Q: What does r2SCAN+rVV10 give for trigonal NbMo2Tc3 (11-21) (#164)?
A: The electron work function is 4.1 eV.